Calculated properties

2H-SiC (P63mc), +0.75% biaxial strain in the (0001) plane by PBEsol -> lowest optical phonon at the zone centre (negative if imaginary) 253.7 cm⁻¹
orthorhombic Nb2WTiO8 (Pmmm) by PET-OMat-S (machine-learned potential) -> lowest optical phonon at the zone centre (negative if imaginary) -115.6 cm⁻¹